First-principles data

With rev-vdW-DF2, we obtain for SiHOCH(CH2N(CH3)2)(CH3)(ads) on Cu(111) a d_min(Si–Cu), adsorbate Si to surface Cu of 2.31 Å, a C-C bond length of the adsorbed species of 1.52 Å, a C-N bond length of the adsorbed species of 1.48 Å, a C-O bond length of the adsorbed species of 1.42 Å, an O-Si bond length of the adsorbed species of 1.68 Å and a Si-H bond length of the adsorbed species of 1.50 Å.
With r2SCAN+rVV10, we obtain for GaN, layered hexagonal, buckling suppressed by constraint, Gd dopant on 8.33% of cation sites (in-plane lattice fixed to that of wurtzite (0001) at +2% biaxial strain, one Ga44Gd4N48 special quasirandom structure) an average Bader charge of Ga of 1.69 e, an average Bader charge of Gd of 1.90 e and an average Bader charge of N of -1.70 e.
With HSE06 ΔSCF on r2SCAN geometries, we obtain for O on N's site next to interstitial O in β-Si3N4 (space group P63/m) (charge -1, on the N site with 3 Si at 1.73 Å, atom: O with 2 Si at 1.64 Å, part of the defect) (remark: such values missed their lab check) an O 1s core-level shift with respect to O_N in the +1 charge state of -2.80 eV.
Calculations on the reaction HfI* + 3 F* → Hf vacancy + HfF3I(g) at a top Hf atom (originally bonded to 6 F) on amorphous HfF4 (1.39 nm² cell) with ωB97M-V//r2SCAN+rVV10 (remark: not checked against measurements; one site of one small amorphous model) yield an energy cost of releasing the etch product from the surface into the gas phase of 3.07 eV.
With B2GP-PLYP-D3(BJ)//ωB97X-D3(BJ), we obtain for the gas-phase dissociative electron attachment e⁻ + InEtCl2 → InCl2 + C2H5⁻ (remark: not checked against measurements) an Eth (thermochemical, 0 K) of 2.79 eV.
Calculations on O2 on the Ge(100)-(2×1):H surface, one H on every dimer atom (molecular adsorbate, areal density 0.78 nm⁻²) with r2SCAN+rVV10 (remark: not checked against measurements; at best metastable, as a reacted form is lower in r2SCAN+rVV10; a bond of the surface opens) yield an adsorption energy (negative if bound) of -1.09 eV.
With RPBE//rev-vdW-DF2, we obtain for SiHOC(CH3)(CHC(CH3)(O))* → acac* + SiH* on the Si-terminated CoSi2(111) surface (acac: acetylacetonate) (remark: the barrier may be too low, as DFT didn't follow the whole path) an activation energy from the adsorbed reactant of 1.10 eV.
Calculations on one Au atom on free-standing monolayer 1H-MoS2 with a 21.8° tilt boundary of pentagons and heptagons, with S-S bonds with rev-vdW-DF2 on r2SCAN+rVV10 geometries (remark: not checked against measurements; a trap on the path costs more to leave) yield an energy barrier for passing through the monolayer from the landing site of 0.63 eV.
Calculations on adsorbed PF3 on CoSi(100) (mixed Co/Si termination, 15.4 Si/nm² preadsorbed) (1.17 nm² of surface per periodic cell) with rev-vdW-DF2 (remark: this method missed its lab check on clean surfaces) yield an adsorption energy E_ads (negative = bound) of -0.32 eV and a ΔE_ads relative to the clean surface (positive = weaker adsorption) of 1.54 eV.
Calculations on the gas-phase ligand exchange Pt(acac)2 + Si2H6 → PtH(acac) + CH3C(O)CHC(CH3)OSiH2SiH3 (acac: acetylacetonate) with ωB97X-D3(BJ) yield a distance between the Pt and O atoms of the reacting bond in the first reactant of 1.99 Å, a MBO of the reacting Pt–O bond in reactant 1 of 1.21, a Pt Hirshfeld charge (first reactant) of 0.34 e, a length of the reacting Si–H bond in the second reactant of 1.49 Å, a Mayer bond order (MBO) of the reactive Si–H bond in the second reactant of 0.95 and a partial atomic charge (Hirshfeld) on the reacting silicon of the second reactant of 0.2 e.
Calculations on CH3NH2(a) → CH3(a) + NH2(a) at the Si-terminated NiSi2(111) surface with rev-vdW-DF2 (remark: not checked against measurements) yield a reaction energy at infinite separation of the adsorbed species of -0.97 eV.
Calculations on the gas-phase dissociative ionization e⁻ + RuCl3Br → RuCl2Br + Cl⁺ + 2 e⁻ with r2SCAN-D4//ωB97X-D3(BJ) (remark: not checked against measurements; a ground state's spin is unsure) yield an Eth (thermochemical, 0 K) of 15.64 eV.
With r2SCAN-D4//PBE0-D3(BJ), we obtain for the gas-phase reaction Zr(NEtMe)4 → Zr(NEtMe)3 + NEtMe (remark: not checked against measurements) a bond dissociation energy at 298 K (as an enthalpy) of 342.8 kJ/mol.
Calculations on the IDB* configuration of the (10-10) inversion domain boundary in InN (indium(III) nitride) (space group P6_3mc) (2% in-plane biaxial compression) with HSE06 on r2SCAN geometries (remark: not checked against measurements) yield a fault energy per unit area of 244 mJ/m².
Calculations on Ru(C2H5)F4 adsorbed on the Ru(0001) surface with rev-vdW-DF2 yield a sum of net atomic Bader charges over the adsorbate of -1.29 e, a ΔΦ upon adsorption (1 adsorbate per 1.02 nm²) of 0.57 eV and a largest harmonic frequency of the adsorbed species of 3002 cm⁻¹.
Calculations on the elementary step CCHCO* + * → CHC* + CO* on Mo(110) with optB88-vdW//rev-vdW-DF2 (remark: not checked against measurements) yield a reaction energy at infinite separation of the adsorbed species of -0.59 eV.
With r2SCAN+rVV10, we obtain for ordinary Hf–O bond in the vicinity of the interface of amorphous HfO2 on amorphous InGa3Zn2O8 (3.0 Å into the amorphous HfO2 from interface 1, total charge 0, reaction: Hf-O + H2 → Hf-H + H-O) (remark: one path at one site in one model; the reactants have a lower arrangement; the products have a lower arrangement; not checked against measurements) a total-energy change from initial to final state of 0.15 eV.
Calculations on the reaction Ni* + PF3(g) → Ni(PF3)* at a top Ni atom (originally bonded to 5 Cl) on (10-14) facet of NiCl2 (simulation cell with a 1.44 nm² cross-section parallel to the surface) with HSE06-D3(BJ)//r2SCAN+rVV10 (remark: not checked against measurements) yield a ΔE of ligand uptake of -0.65 eV.
With r2SCAN meta-GGA, we obtain for a threefold-coordinated Ge atom with one dangling bond and three Ge neighbours, near the interface between SiO2 and Ge(001) (0.7 Å into the Ge from interface 1, total charge +1, reaction: Ge-H + H on an anion → bare Ge + H2) (remark: one path at one site in one model; not checked against measurements) an energy of the transition state with respect to a lone neutral dangling bond, a free H2 molecule and a hole at the Ge VBM of 0.89 eV and an EFS relative to isolated DB⁰ + H2(g) + h⁺ at the Ge VBM of 0.63 eV.
With r2SCAN meta-GGA, we obtain for Co diffusion via vacancies in TaSi2 (tantalum disilicide) (space group P6_222) (at a Si lattice site with a paired Si vacancy, rich limits bounded by the pure elements or by spontaneously forming vacancies, no competing compounds included) (remark: this method missed its lab check; diffusion in real samples may be far faster) an Ea for diffusion, equilibrium cv, Ta-rich of 2.07 eV and an Ea for diffusion, equilibrium cv, Si-rich of 2.76 eV.
Calculations on the reactant complex of the gas-phase ligand exchange MoO2Br2 + Al(N(CH3)2)3 → MoO2(N(CH3)2)Br + Al(N(CH3)2)2Br (spin singlet) with ωB97X-D3(BJ) yield a S_rel (298 K, 1 bar, separated reactants as zero) of -197.8 J/(mol K), a r(O–Al) for the extra bond linking the two reactants of 1.86 Å, an O-Al MBO (additional reactant–reactant bond) of 0.64 and a sum of Hirshfeld charges on the atoms of the first reactant of -0.07 e.
Calculations on a surface Si atom (bonded to 3 Si, and to Si of the adsorbate; 0.3 Å below the adsorbate-free surface's top heavy atom) beside reacted SiCl4 (split into Cl3Si (on Si) and Cl (on Si)) on clean Si(100)-p(2×2) surface with asymmetric dimers (surface coverage 0.85 nm⁻²) with r2SCAN on r2SCAN+rVV10 geometries (remark: other products may be lower) yield a Q_Bader of Si (ground state) of 0.44 e and a Q_Bader of Si (final state, incl. core-hole charge) of -1.46 e.
With r2SCAN meta-GGA, we obtain for a H interstitial defect in anatase titania (charge state +1) (remark: such values missed their lab check) an O 1s core-electron binding energy shift ΔCEBE referenced to defect-free bulk (initial-state model, mean of 2 atoms at a distance of 3.2 Å from the defect centre) of 0.06 eV, an initial-state ΔBE(O 1s) vs. defect-free crystal (single atom at r = 3.7 Å from defect center) of 0.14 eV, an O 1s core-electron binding energy shift ΔCEBE referenced to defect-free bulk (initial-state model, mean of 2 atoms at a distance of 4.0 Å from the defect centre) of 0.25 eV and an initial-state ΔBE(O 1s) vs. defect-free crystal (single atom at r = 4.4 Å from defect center) of 0.24 eV.
With r2SCAN meta-GGA, we obtain for V_O defect in amorphous In-Ga-Zn oxide, In/Ga/Zn = 10/1/1 (177-atom cell, configuration 5) (remark: a learned potential made the glass; not checked against measurements; the RPA puts such levels lower in energy; the neutral vacancy may ionise in a larger cell) a (+2/0) charge transition level below the conduction band minimum, between the most stable site of each charge state of -0.54 eV.
With RPBE, we obtain for O diffusion along the coincidence interface of Rh(111) with O-terminated α-quartz SiO2(0001) (near-coincidence 13:4 cell, rotated through 13.9°, SiO2 layer under -1.5% and -1.5% in-plane strain) (remark: the same calculation in r2SCAN missed its lab check; an idealized interface) a ΔE for moving the solute from its most stable bulk Rh site to the segregation site (negative = downhill) of -2.10 eV.
Calculations on dissociative electron attachment to gas-phase TeH(SH) yielding Te(SH)⁻ + H with CCSD(T)//ωB97X-D3(BJ) (remark: not checked against measurements) yield an Eth (thermochemical, 0 K) of 0.54 eV.
With r2SCAN meta-GGA, we obtain for an In atom (bonded to 4 O; to 5 O without the defect; 3.78 Å from the defect) at an O vacancy holding one H (charge -1; as H on metal; the missing O was bonded to 1 In, 1 Ga and 2 Zn; nearest metals Ga at 1.7 Å, Zn at 1.9 Å, In at 2.4 Å, Zn at 2.5 Å and Ga at 3.5 Å) in melt-quenched amorphous InGaZnO4 (quench rate 3 K/ps) (remark: not checked against measurements; a learned potential made the glass; it may ionize in a larger cell; metals trap two of the electrons, and in HSE06 such forms are almost never as stable as charge +1; without the cell's charged background, about 0.2 eV higher per unit of positive charge; with the core hole its sign may differ) an In 1s XPS binding energy shift (initial-state approximation) referenced to the mean of all In sites in the defect-free film of -0.08 eV and a ΔEB(In 1s, initial state) with respect to the same site in the defect-free cell of 0.06 eV.
With r2SCAN+rVV10, we obtain for one Ga atom on free-standing monolayer 1T-SnS2 with one S vacancy in the upper face (where it lands from above) a Bader charge of Ga of 0.52 e, an atomic moment of gallium by Hirshfeld analysis of 0.00 μB, a total spin magnetic moment of 1 μB, a d_min(Ga–S) of 2.67 Å and a d_min(Ga–Sn) of 2.84 Å.
Calculations on the second transition state in the aqueous cleavage of the Si-O bond of Si(NH2)3-OSiH3 (a cluster model of silicon oxynitride) by H3PO4 (3 further explicit waters, etchant at 1 mol/L, associative path; at this point: 2 H transfers) with ωB97M-V/SMD//B3LYP-D4 yield a WBI of the Si–O bond to the leaving group of 0.42, an IAO partial charge of the central Si of 1.76 e and an IAO atomic charge on the departing O atom of -0.89 e.
Calculations on the reaction NH* → H* + N* on Si-terminated Mo3Si(110) with rev-vdW-DF2 yield a length of the breaking N-H bond in the transition state of 1.46 Å, an absolute value of the transition-state imaginary frequency, frozen slab of 1317 cm⁻¹, a net Bader charge of the adsorbate at the transition state of -1.52 e and a ZPE difference between transition state and initial state of -0.18 eV.
With LDA on r2SCAN+rVV10 geometries, we obtain for a free-standing (100) film of 6 cation layers cut from polar orthorhombic (Pca21) HfO2 (polar axis c, 1×2 cell, bare, doped with 1 Si for Hf per 51 Å² cell, dopants in the outermost cation layer) (remark: the same calculation in r2SCAN+rVV10 missed its lab check; the doped film is only metastable; includes the doped film's leaving its phase with the dopants in the middle) a ΔE_seg of Si from the film centre (favourable if < 0) of -0.374 eV per Si.
With r2SCAN ΔSCF, we obtain for the metal atom (of those within 4 Å) whose 1s level changes most at interstitial H (charge +1) in a-GaZnO (Ga:Zn = 1:1) (remark: not checked against measurements; a learned potential made the glass; some sites include a lasting rearrangement of the glass) a Ga 2p binding energy shift scatter (1σ, 5 sites where the selected atom is Ga) of 0.26 eV.